Calculated properties

## rhombohedral ordered Mg0.4Zn0.6S0.8Te0.2 (R3m)
PET-OMAD-S (machine-learned potential) results
cell volume per atom: 22.2 Å³ per atom

## Mg2Sc3MnS8 (R-3m)
PBEsol results
cell volume per atom: 20.5 Å³ per atom

## monoclinic C2H6N4Se2 (P21/c), at 3 GPa
HSE06+D3 results
cell volume per atom: 10.0 Å³ per atom

## orthorhombic Ga6AlAsSb6 (Imm2)
PET-OMAD-S (machine-learned potential) results
cell volume per atom: 27.7 Å³ per atom